Calculated properties

Q: What does r2SCAN give for potassium vanadium trioxide [#57]?
A: The formation enthalpy is -2.54 eV/atom.
Measurements on it find a formation enthalpy of -1170 kJ/mol, or -2.425 eV/atom (orthorhombic).